Ga6GeAs4TeSe4 (P1), wavelength: 580, thickness: 500, diameter: 5, bias: 0, gap: HSE06, bands: semilocal by a photodiode's simulation (drift-diffusion, with HSE06's gap and AMSET on r2SCAN's bands) => photodetector bandwidth 42.22 GHz, QE at 580 nm 99 %, bandwidth × quantum efficiency 41.59 GHz, saturation photocurrent per unit area 6880.9 A/cm²
CeTh4O10 (I4/mmm) by a photodiode's simulation (drift-diffusion, with HSE06's gap and AMSET on r2SCAN's bands) => photodetector bandwidth 1.38 GHz, bandwidth × quantum efficiency 1.38 GHz, saturation photocurrent per unit area 222.1 A/cm², QE at 248 nm 100 %
Ge8Se7S (P-1, no. 2), wavelength: 670, thickness: 2500, diameter: 30, bias: 5, gap: HSE06, bands: semilocal, hole mobility: 60, shift: -0.2 by a photodiode's simulation (drift-diffusion from r2SCAN+rVV10 and HSE06, with an input set by hand) (remark: with an input set by hand) => photodetector bandwidth 7.18 GHz, QE at 670 nm 100 %, bandwidth × quantum efficiency 7.18 GHz, saturation photocurrent per unit area 740.3 A/cm²
In3As2P (Imm2, no. 44), wavelength: 850, thickness: 1500, diameter: 30, bias: 3, gap: HSE06, bands: hse06 by a photodiode's simulation (drift-diffusion, with HSE06's gap and carriers and r2SCAN+rVV10's spectrum) => photodetector bandwidth 36.46 GHz, QE at 850 nm 100 %, bandwidth × quantum efficiency 36.40 GHz, saturation photocurrent per unit area 4539.2 A/cm²
TiSi39C40 (Pm), wavelength: 355, thickness: 2000, diameter: 80, bias: 5, gap: HSE06, bands: semilocal by a photodiode's simulation (drift-diffusion, with HSE06's gap and AMSET on r2SCAN's bands) => photodetector bandwidth 11.00 GHz, QE at 355 nm 84 %, bandwidth × quantum efficiency 9.27 GHz, saturation photocurrent per unit area 1485.5 A/cm²
BaO (P6_3/mmc, no. 194), wavelength: 248, thickness: 2000, diameter: 80, bias: 5, gap: HSE06, bands: semilocal by a photodiode's simulation (drift-diffusion, with HSE06's gap and AMSET on r2SCAN's bands) => photodetector bandwidth 3.01 GHz, QE at 248 nm 100 %, bandwidth × quantum efficiency 3.01 GHz, saturation photocurrent per unit area 422.0 A/cm²
Na3Bi4O4Cl7 (I4/mmm, no. 139), wavelength: 248, thickness: 2000, diameter: 80, bias: 5, gap: HSE06, bands: semilocal by a photodiode's simulation (drift-diffusion, with HSE06's gap and AMSET on r2SCAN's bands) => photodetector bandwidth 0.99 GHz, QE at 248 nm 100 %, bandwidth × quantum efficiency 0.99 GHz, saturation photocurrent per unit area 175.1 A/cm²
MgIn2Te4 (R-3m, no. 166), wavelength: 850, thickness: 1500, diameter: 30, bias: 3, gap: HSE06, bands: hse06 by a photodiode's simulation (drift-diffusion, with HSE06's gap and carriers and r2SCAN's spectrum) => photodetector bandwidth 11.53 GHz, QE at 850 nm 96 %, bandwidth × quantum efficiency 11.08 GHz, saturation photocurrent per unit area 1128.7 A/cm²
RbNbS2 (P-6m2, no. 187), wavelength: 850, thickness: 1500, diameter: 20, bias: 2, gap: HSE06, bands: hse06 by a photodiode's simulation (drift-diffusion, with HSE06's gap and carriers and r2SCAN+rVV10's spectrum) => photodetector bandwidth 5.13 GHz, QE at 850 nm 100 %, bandwidth × quantum efficiency 5.13 GHz, saturation photocurrent per unit area 277.5 A/cm²
PbSn7O16 (Fmmm, no. 69), wavelength: 355, thickness: 2000, diameter: 50, bias: 3, gap: HSE06, bands: semilocal by a photodiode's simulation (drift-diffusion, with HSE06's gap and AMSET on r2SCAN's bands) => photodetector bandwidth 10.32 GHz, QE at 355 nm 100 %, bandwidth × quantum efficiency 10.32 GHz, saturation photocurrent per unit area 707.4 A/cm²
hexagonal Y2O2S (P-3m1, no. 164), wavelength: 266, thickness: 1000, diameter: 30, bias: 2, gap: HSE06, bands: semilocal by a photodiode's simulation (drift-diffusion, with HSE06's gap and AMSET on r2SCAN's bands) => photodetector bandwidth 6.08 GHz, QE at 266 nm 41 %, bandwidth × quantum efficiency 2.47 GHz, saturation photocurrent per unit area 2213.0 A/cm²
ZrMo2O8 (P-31c), wavelength: 213, thickness: 1000, diameter: 30, bias: 2, gap: HSE06, bands: semilocal by a photodiode's simulation (drift-diffusion, with HSE06's gap and AMSET on r2SCAN's bands) => photodetector bandwidth 5.23 GHz, QE at 213 nm 100 %, bandwidth × quantum efficiency 5.23 GHz, saturation photocurrent per unit area 713.5 A/cm²
hexagonal CdSe, wavelength: 630, thickness: 500, diameter: 5, bias: 0, gap: HSE06, bands: semilocal by a photodiode's simulation (drift-diffusion, with HSE06's gap and AMSET on r2SCAN's bands) => photodetector bandwidth 22.38 GHz, QE at 630 nm 92 %, bandwidth × quantum efficiency 20.65 GHz, saturation photocurrent per unit area 2188.0 A/cm²
HgGaAlSiAs4 (I-4, no. 82), wavelength: 940, thickness: 600, diameter: 5, bias: 1.2, gap: HSE06, bands: hse06 by a photodiode's simulation (drift-diffusion, with HSE06's gap and carriers and r2SCAN's spectrum) => photodetector bandwidth 63.20 GHz, QE at 940 nm 79 %, bandwidth × quantum efficiency 49.76 GHz, saturation photocurrent per unit area 25148.2 A/cm²
HgGaAlGeAs4 (I-4), wavelength: 940, thickness: 600, diameter: 5, bias: 1.2, gap: HSE06, bands: hse06 by a photodiode's simulation (drift-diffusion, with HSE06's gap and carriers and r2SCAN's spectrum) => photodetector bandwidth 70.09 GHz, QE at 940 nm 83 %, bandwidth × quantum efficiency 58.50 GHz, saturation photocurrent per unit area 26119.1 A/cm²
Y2SbO4(AsO4) (P2/c, no. 13), wavelength: 193, thickness: 1000, diameter: 30, bias: 2, gap: HSE06, bands: semilocal by a photodiode's simulation (drift-diffusion, with HSE06's gap and AMSET on r2SCAN's bands) => photodetector bandwidth 5.75 GHz, QE at 193 nm 100 %, bandwidth × quantum efficiency 5.75 GHz, saturation photocurrent per unit area 1326.5 A/cm²
Mg3TeSe2 (P6_3/mmc, no. 194), wavelength: 355, thickness: 2000, diameter: 80, bias: 5, gap: HSE06, bands: semilocal by a photodiode's simulation (drift-diffusion, with HSE06's gap and AMSET on r2SCAN's bands) => photodetector bandwidth 2.69 GHz, QE at 355 nm 100 %, bandwidth × quantum efficiency 2.69 GHz, saturation photocurrent per unit area 250.1 A/cm²
MgInGaTe2Se2 (P1, no. 1) by a photodiode's simulation (drift-diffusion, with HSE06's gap and AMSET on r2SCAN's bands) => photodetector bandwidth 39.44 GHz, bandwidth × quantum efficiency 39.44 GHz, saturation photocurrent per unit area 6707.0 A/cm², QE at 430 nm 100 %
MgSi16O32 (P2/m) by a photodiode's simulation (drift-diffusion, with HSE06's gap and AMSET on r2SCAN's bands) => photodetector bandwidth 0.57 GHz, bandwidth × quantum efficiency 0.55 GHz, saturation photocurrent per unit area 5.9 A/cm², QE at 248 nm 97 %
IrSbSe (Pmn2_1, no. 31), wavelength: 980, thickness: 1000, diameter: 20, bias: 1, gap: HSE06, bands: hse06 by a photodiode's simulation (drift-diffusion, with HSE06's gap and carriers and r2SCAN's spectrum) (remark: for evenly absorbed light, since the calculation absorbs none) => photodetector bandwidth 13.14 GHz, saturation photocurrent per unit area 1825.1 A/cm²
SiS2 (P42/nmc), wavelength: 248, thickness: 2000, diameter: 50, bias: 3, gap: HSE06, bands: semilocal, shift: 0.6 by a photodiode's simulation (drift-diffusion from r2SCAN and HSE06, with an input set by hand) (remark: with an input set by hand) => photodetector bandwidth 4.40 GHz, QE at 248 nm 80 %, bandwidth × quantum efficiency 3.52 GHz, saturation photocurrent per unit area 575.7 A/cm²
MoO3 (P2_1, no. 4), wavelength: 355, thickness: 2000, diameter: 50, bias: 3, gap: HSE06, bands: semilocal, shift: 0.29 by a photodiode's simulation (drift-diffusion from r2SCAN and HSE06, with an input set by hand) (remark: with an input set by hand) => photodetector bandwidth 1.01 GHz, QE at 355 nm 84 %, bandwidth × quantum efficiency 0.85 GHz, saturation photocurrent per unit area 1294.6 A/cm²
PbGa2O5 (C2/c, no. 15), wavelength: 355, thickness: 2000, diameter: 80, bias: 5, gap: HSE06, bands: hse06 by a photodiode's simulation (drift-diffusion, with HSE06's gap and carriers and r2SCAN's spectrum) => photodetector bandwidth 6.69 GHz, QE at 355 nm 100 %, bandwidth × quantum efficiency 6.69 GHz, saturation photocurrent per unit area 862.2 A/cm²
As2O5 (C2/c), wavelength: 213, thickness: 1000, diameter: 30, bias: 2, gap: HSE06, bands: semilocal by a photodiode's simulation (drift-diffusion, with HSE06's gap and AMSET on r2SCAN's bands) => photodetector bandwidth 14.42 GHz, QE at 213 nm 100 %, bandwidth × quantum efficiency 14.42 GHz, saturation photocurrent per unit area 1538.0 A/cm²